Compound & Space group & System & Functional & Result \\
\hline
MgNiIr & No. 63 & - & r²SCAN & shear modulus G 71 GPa; elastic modulus (E) 186 GPa \\
HfTaN$_3$ & No. 161 & - & r²SCAN & magnetization M 0.0 μ_B/atom \\
ScPt$_7$ & No. 225 & - & GGA-PBEsol & magnetization M 0.0 μ_B/atom \\
TiFeCo & No. 74 & (301) facet & r²SCAN & surface energy 2.6 J/m^2 \\